First-principles data

DFT-r2SCAN run on Y-Ag-Al compound YAgAl2 (Cmcm) finished: reflectance (450 nm) = 54 %, reflectance (550 nm) = 57 %, reflectance (633 nm) = 57 %, reflectance (650 nm) = 57 %
r²SCAN+rVV10 run on indium(III) telluride (In2Te3) (P-3m1) finished: reflectance (450 nm) = 46 %, reflectance (550 nm) = 45 %, reflectance (633 nm) = 40 %, reflectance (650 nm) = 39 %